Computed values

formula & space group & functional & theoretical surface Eg (insulating spin channel) [eV] \\
\hline
Tc2FeCo & No. 216 & the study of a magnetic slab (r2SCAN) & 0.00 \\